Calculated properties

W_Si near the SiO2/Si3N4 interface, 1.2 Å from interface 2 in a-SiO2, coordinated by 1 N and 3 O; HISS (remark: one site in one model; a metastable level in HSE06; includes a wider rearrangement of the stack; not converged with the cell's size; the same calculation in HSE06 missed its lab check); E_t − E_v (-1/-2), a-Si3N4 4.23 eV